{"formula": "tetragonal YSc2InN4 (yttrium scandium indium nitride)", "sg": "I4/mmm, No. 139", "case": "+2% axial strain in the [110] direction", "xc": "TASK", "calculated bandgap energy [eV]": 1.50}
{"formula": "cubic Au-Rh compound Au3Rh", "sg": "Pm-3m, No. 221", "xc": "DFT (PBEsol)", "remark": "doubtful", "electronic DOS in a window of about ±0.2 eV centered on the Fermi energy [states/eV per atom]": 0.899}
{"formula": "tetragonal Ca-Ru-Al compound CaRu2Al3", "sg": "P4/mmm, No. 123", "xc": "PBEsol+DMFT", "calculated bandgap energy [eV]": 0.00}
{"formula": "tetragonal Ca-Ir-Sn compound CaIrSn", "sg": "P4/nmm, No. 129", "case": "-1.5% (001) biaxial strain", "xc": "hybrid DFT (HSE06)", "remark": "without LO-TO splitting", "highest optical phonon frequency at Γ [cm⁻¹]": 217}